DFT results

[r2SCAN+D4] Rb2SeCl4I2 in I4/m, no. 87: static dielectric constant = 9
[r²SCAN] RbHS in Cmcm, -2% biaxial strain in the (001) plane: static dielectric constant = 6
[r²SCAN] Ca2PF in Pmmn: static dielectric constant = 13
[r²SCAN] LuInV2O8 in I-4m2: static dielectric constant = 14
[r²SCAN] LaPbSbO6 in P312: static dielectric constant = 15
[r²SCAN] Rb3WO3F3 in R3, no. 146: static dielectric constant = 7
[r²SCAN] LiTiIrSn in F-43m, no. 216, at the lattice parameters of LiHfIrSn: static dielectric constant = 36
[PBEsol] SrCaAsCl in R3m, no. 160: static dielectric constant = 15
[PBEsol] Na2CdZn3AlGaO8 in P1: static dielectric constant = 8
[PBEsol] YNbO4 in P2/c, at 7.5 GPa: static dielectric constant = 17
[PBEsol] lithium niobite (LiNbO2), under biaxial strain of +2% in the (10-10) plane: static dielectric constant = 17
[PBEsol] Hg2SiSeS3 in P1, no. 1 (remark: doubtful): static dielectric constant = 16
[r²SCAN] Cs2CdS2 in Ibam, no. 72, under biaxial strain of -0.8% in the (010) plane: static dielectric constant = 9
[r2SCAN+D3(BJ)] Ba2AlO3Cl in P4/nmm, no. 129: static dielectric constant = 14
[PBEsol] InPOTeSe2 in P1, no. 1: static dielectric constant = 12
[PBEsol] InGaAlBN4 in I-4, no. 82: static dielectric constant = 11
[r²SCAN] ordered Mg0.5Zn0.25Cd0.25Te in Pm, no. 6: static dielectric constant = 9
[r2SCAN+D3(BJ)-ATM] ordered Hf0.5Ti0.5SiS4 in I-4m2, no. 119 (remark: doubtful): static dielectric constant = 17
[r²SCAN] CdBeZn2S4 in P3m1, no. 156, under +2.25% shear between [1-100] and [0001]: static dielectric constant = 9
[PBEsol] MgLuNO in P4/mmm, no. 123 (remark: doubtful): static dielectric constant = 46
[r²SCAN] GaNbO4 in C2/m, no. 12: static dielectric constant = 15
[r2SCAN+D3(BJ)-ATM] Rb2Li2ThO4 in C2/m, no. 12, under biaxial strain of +0.75% in the (010) plane: static dielectric constant = 12
[r²SCAN] Cs2GeCl5I in I4mm, no. 107, +1.5% equibiaxial strain in (110), other strain components zero: static dielectric constant = 7
[PBEsol] CsCd2BO3Cl2 in R32, no. 155: static dielectric constant = 6
[r²SCAN] tetragonal SrSnO3 in I4/mcm, no. 140: static dielectric constant = 18 [experiment: SrSnO3 (Pnma): static permittivity 12 (ceramic)]
[r²SCAN] ZnCd2Al2Te6 in P1, no. 1: static dielectric constant = 10
[r²SCAN] Ba2ZnO2Cl2 in C2/m, no. 12: static dielectric constant = 11
[PBEsol] double perovskite Sr2AlNbO6, +1% equibiaxial strain in (110), other strain components zero: static dielectric constant = 32 [experiment: unstrained Sr2AlNbO6 (Fm-3m): static permittivity 25 (ceramic, microwave frequency)]
[PBEsol] ordered Sr0.75Ca0.25Cl2 in Pm-3m, no. 221: static dielectric constant = 9
[PBEsol] K2SbO3F in I4mm, no. 107: static dielectric constant = 10
[PBEsol] ordered Rb2PdSe1.5S0.5 in Cm, no. 8 (remark: doubtful): static dielectric constant = 10
[r²SCAN] NaAlO2 in I-42d, no. 122: static dielectric constant = 6